compound & symmetry & case & theory & remark & result \\
\hline
Sr2TeF2 & I4/mmm & Te vacancy & HSE06 & further charges may be stable & charge-state transition level (+2/+1) referenced to the VBM 1.60 eV; charge-state transition level (+2/+1) under the CBM 1.52 eV; charge-state transition level (+1/0) referenced to the VBM 2.24 eV; donor ionization energy (+1/0) 0.88 eV \\
CaNbO4(110) & No. 2 & O-terminated, with O and CaNb beneath, from the bulk band edges & HSE06 & - & VBM depth below vacuum 7.2 eV \\